{"formula": "AgNaRb2Se4Ti", "sg": "C222", "xc": "BEEF-vdW", "mean electron effective mass [electron masses]": 1.48}